Computed values

r2SCAN predicts that Cu 2p core-level photoemission in CuIn$_2$AsTe$_2$ [I-4m2] (reference: copper, in space group 225) has a binding energy relative to the valence band maximum of 932.55 eV, a core-level shift of -0.15 eV, a core-level binding energy shift due to initial-state effects of -1.06 eV and a BE shift due to core-hole screening of 0.91 eV. r2SCAN gives O 1s core-level photoemission in La$_2$ZnO$_4$ [C2/m] (reference: IrO2, in space group 136) a binding energy relative to the valence band maximum of 527.63 eV, a core-level shift of -2.37 eV, a core-level binding energy shift due to initial-state effects of -3.72 eV and a BE shift due to core-hole screening of 1.35 eV.